DFT results

With r2SCAN+D3(BJ), we obtain for a Ge_{N} center (site 5 of 7) in AlIn6N7 [R3m] (3.57% Ge) (remark: doubtful: the moment doesn't fit the electron count, so bands are partly filled on this k-mesh) a net spin moment of the cell of 0.556 μB and a largest spin moment on one atom of 0.143 μB.
With r2SCAN+rVV10, we obtain for a Hg_{Al} center in AlCuPt2 [P4/mmm] (1 in 8) a substitution energy of 2.6 eV.